Simulation summary

Calculations on CuPt-ordered InGaSb2 [R3m] with PET-MAD-S 1.6 (machine-learned potential) yield a volume of 32.0 Å³ per atom.